Q: What does r2SCAN give for MgPt2Si2 in C2/m?
A: The partial DOS of Pt 5d states at E_F per eV and Pt atom is 0.16 and the partial DOS of Si 3p states at E_F per eV and Si atom is 0.22.

Task: estimate the r2SCAN result for Ba3PtO4 in I4/mmm.
Answer: valence-band separation E_v1 − E_v2 0.21 eV